Within HSEsol, a neutral P vacancy in InB4N4P in R3m (40-atom cell) is found to have a mean density of states in a window of roughly ±0.4 eV centred on E_F of 0.064 states/eV per atom.

In substituting for Ta in TaPd2 in Immm (1 in 9) was studied in r2SCAN, where its mean density of states in a window of roughly ±0.4 eV centred on E_F equals 0.543 states/eV per atom.

Within r2SCAN, HfCrN in P4/nmm (remark: doubtful: the cells may be in different spin or electronic states, so their differences needn't come from the stated change) is found to have a mean density of states in a window of roughly ±0.4 eV centred on E_F of 0.475 states/eV per atom.

V(Zn) (q = 0) (next to 3 Sn) in BaSrZn2SiSn in P3m1 (24 atoms per supercell) was studied in r2SCAN+SOC, where its mean density of states in a window of roughly ±0.4 eV centred on E_F equals 0.258 states/eV per atom.